MgGa2Br8 (C2/c, #15) / r2SCAN+rVV10 / field gradient Vzz (Mg) -0.37 ×10²¹ V/m² / field gradient's asymmetry (Mg) 0.11 / quadrupole coupling size (Mg) 1.78 MHz / highest NQR line (Mg) 0.533 MHz / field gradient Vzz (Ga) -4.08 ×10²¹ V/m² / field gradient's asymmetry (Ga) 0.38
Hf2Ni3Ag (P4mm, #99) / r²SCAN / field gradient Vzz (Ag) -4.22 ×10²¹ V/m² / field gradient's asymmetry (Ag) 0.00